silicon (Si), Ni$_{\mathrm{Si}}$, charge -2, spin 1, about C3v symmetry, nucleus: Si with 1 Ni at 2.26 Å and 3 Si at 2.35 to 2.37 Å, 2.26 Å from the atom with the most spin, mean of 3 alike
functional: HSE06
remark: the isotropic part lacks core polarization
isotropic hyperfine interaction with the ²⁹Si nucleus: -68.5 MHz
²⁹Si dipolar hyperfine coupling T (A∥ = a$_{iso}$ + 2T): -5.14 MHz